r²SCAN run on Fr2Na3Br5 (space group C2/m), (010) surface, 7.0 Å film finished: specific surface energy = 0.23 J/m^2
AM05 run on orthorhombic In₃Al₂P₄As (100) (space group Imm2), 8.1 Å film finished: ionization energy = 5.10 eV
r²SCAN run on orthorhombic MgZrRh (space group Pnma) finished: cell length a = 5.619 Å, cell length b = 4.729 Å, lattice parameter c = 8.201 Å
GGA-PBEsol run on ZrCu3 (space group C2/m), neutral Cu-on-Zr antisite (16-fold site), 36-atom cell finished: density of states N(E) averaged over approximately EF ± 0.4 eV = 0.788 states/eV per atom
WC run on BaAl2S2Se2 (space group Cccm) (remark: doubtful) finished: me* = 0.72 mₑ
r²SCAN+SOC run on TiCr2 (space group Fd-3m), Nb substituting for Ti, 1 in 8 finished: substitutional energy = -0.02 eV
r²SCAN run on Gd2S3-type Y₂O₃ (space group Pnma) finished: formation energy from the elements = -3.84 eV/atom [experimental value: Y2O3 (Ia-3): formation enthalpy -1905.3 kJ/mol (298 K)]
HSEsol run on orthorhombic SrCaCuGe₂Si (space group Fmmm), neutral Geᵢ center, 24-atom cell finished: density of states N(E) averaged over approximately EF ± 0.4 eV = 0.195 states/eV per atom
TM run on TiPdIn, slab cut parallel to the (101̄0) plane, about 8 Å thick, with Zn for the outermost In finished: electron work function = 4.83 eV
HSEsol run on SrAl₂Te₄, slab cut parallel to the (100) plane, about 12 Å thick (on the ordered crystal's own axes), with Se for the outermost Te finished: ionization energy = 5.92 eV
GGA-PBEsol run on tetragonal Pt₅AlSn (space group P4/mmm), neutral Pt(Sn) center, 28-atom cell, from the pure elements finished: formation energy = 1.94 eV
HSE run on rhombohedral RbTlC₂O₆ (space group R3̄), neutral V(C) center, 30-atom cell finished: calculated largest spacing between adjacent energy levels near the Fermi level = 2.422 eV, calculated E_LUMO − E_HOMO = 2.422 eV
r²SCAN run on rhombohedral Sc₄HfN₄ (space group R3̄m) finished: formation energy from the elements = -1.92 eV/atom
r²SCAN run on tetragonal LaTeSe₂O (100) (space group P4/nmm), 8.2 Å film finished: mean NN distance = 2.505 Å, film thickness t from the outermost nuclear positions = 6.917 Å, minimum distance between any two atoms = 2.283 Å
r²SCAN run on hexagonal Hf₆Zr₂Mn (space group P6̄2m), Y(Zr) center, 1 in 6 finished: density of states N(E) averaged over approximately EF ± 0.4 eV = 1.078 states/eV per atom
r²SCAN+SOC run on monoclinic Zr₅GaSn₂ (space group C2/c), neutral V(Zr) center (6-fold site), 32-atom cell finished: density of states N(E) averaged over approximately EF ± 0.4 eV = 0.957 states/eV per atom